{"compound": "Sr3As2O2Te4", "space_group": "C2", "method": "HSE06", "theoretical band gap [eV]": 1.86}